{"compound": "N2H4 adsorption complex on an amorphous SiO2 surface carrying Si-CH3 groups (4.1 groups/nm²)", "system": "undissociated, 0.69 molecules/nm²", "method": "RPBE-D3//r2SCAN+rVV10", "remark": "not checked against measurements; one small patch, and a learned potential made the glass", "electronic adsorption energy ΔE_ads, exothermic negative [eV]": -0.55}